DFT results

According to HSE06, Cu3TaSe3S in R3m has a calculated min. direct gap of 3.18 eV, a volumetric mass density of 5.73 g cm⁻³ and an energy relative to competing phases of -1 meV per atom.